Simulation summary

Zn<sub>23</sub>Sc<sub>6</sub>Si (space group Fm-3m)
functional: DFT-r2SCAN
partial DOS of Sc 3d states at E<sub>F</sub> per eV and Sc atom: 0.75
partial DOS of Zn 3d states at E<sub>F</sub> per eV and Zn atom: 0.007
partial DOS of Si 3p states at E<sub>F</sub> per eV and Si atom: 0.10

Nb14WGa (space group P4/mmm)
functional: DFT-r2SCAN
partial DOS of Nb 4d states at E<sub>F</sub> per eV and Nb atom: 1.06
partial DOS of W 5d states at E<sub>F</sub> per eV and W atom: 0.69
partial DOS of Ga 4s states at E<sub>F</sub> per eV and Ga atom: 0.11
partial DOS of Ga 4p states at E<sub>F</sub> per eV and Ga atom: 0.33

InSrBa (space group I4mm)
functional: DFT-r2SCAN
partial DOS of Ba 5d states at E<sub>F</sub> per eV and Ba atom: 0.57
partial DOS of Sr 4d states at E<sub>F</sub> per eV and Sr atom: 0.38
partial DOS of In 5s states at E<sub>F</sub> per eV and In atom: 0.043
partial DOS of In 5p states at E<sub>F</sub> per eV and In atom: 0.53

CuNiCrO4 (space group Imma)
functional: r²SCAN+U
partial DOS of Cu 3d states at E<sub>F</sub> per eV and Cu atom: 0.16
partial DOS of Ni 3d states at E<sub>F</sub> per eV and Ni atom: 0.20
partial DOS of Cr 3d states at E<sub>F</sub> per eV and Cr atom: 0.65
partial DOS of O 2p states at E<sub>F</sub> per eV and O atom: 0.24